Calculated properties

When a Sn–vacancy defect pair (Sn_{Ga}–V_{Ga}) in InGaZnO4 [P2/m] (ordered alloy structure) is calculated with DFT (r2SCAN) (remark: the host may rearrange around Sn_Ga–v_Ga(+1); the host may rearrange around v_Ga(0); v_Ga can rearrange into a lower defect), the binding energy (positive if they attract) (Sn_Ga(+1) + v_Ga(0) → Sn_Ga–v_Ga(+1)) is 0.39 eV.

When an Al–vacancy defect pair (Al_{Ga}–V_{O}) in monoclinic Ga2O3 is calculated with DFT (r2SCAN), the binding energy (positive if they attract) (Al_Ga(0) + v_O(0) → Al_Ga–v_O(0)) is -0.15 eV.

When an Y–vacancy defect pair (Y_{La}–V_{La}) in hexagonal La2O3 [P-3m1] is calculated with PBE0 (remark: the host may rearrange around Y_La–v_La(-1); the host may rearrange around v_La(-1)), the binding energy (positive if they attract) (Y_La(0) + v_La(-1) → Y_La–v_La(-1)) is 0.40 eV.

When a vacancy of C next to interstitial H in 3C-SiC [F-43m] is calculated with hybrid DFT (HSE06) (remark: the atom fills the vacancy), the binding energy (positive if they attract) (v_C(+2) + H_i(+1) → v_C–H_i(+3)) is 0.80 eV.

We ran hybrid DFT (HSE06) on a hafnium–oxygen divacancy (V_{Hf}–V_{O}) in HfZrO4 [Pc] (ordered alloy structure) (remark: the host may rearrange around v_Hf–v_O(+2); a lower state of v_Hf–v_O(+2) may be missing; v_Hf(0) can rearrange into a lower defect; the host may rearrange around v_Hf(0); v_Hf can rearrange into a lower defect) and found that its binding energy (positive if they attract) (Fermi level at the host's own trapped hole's level) is 1.43 eV.

When a C–O defect pair (C_{S}–O_{S}) in 2H-WS2 [P6_3/mmc] is calculated with DFT (r2SCAN), the binding energy (positive if they attract) (C_S(-2) + O_S(0) → C_S–O_S(-2)) is -0.06 eV.

When a H–N defect pair (H_{i}–N_{i}) in monoclinic HfO2 [P2_1/c] is calculated with hybrid DFT (HSE06) (remark: the host may rearrange around H_i–N_i(-4); H_i–N_i(-4) may not be converged; H_i–N_i can rearrange into a lower defect; N_i(-3) can rearrange into a lower defect; the host may rearrange around N_i(-3); N_i can rearrange into a lower defect), the binding energy (positive if they attract) (H_i(-1) + N_i(-3) → H_i–N_i(-4)) is -0.30 eV.

When Zr on Si's site next to Zr on Si's site in α-quartz SiO2 [P3221] is calculated with PBE0, the binding energy (positive if they attract) (Zr_Si(0) + Zr_Si(0) → Zr_Si–Zr_Si(0)) is -0.24 eV and the binding energy (positive if they attract) (Zr_Si(-1) + Zr_Si(0) → Zr_Si–Zr_Si(-1)) is 0.30 eV.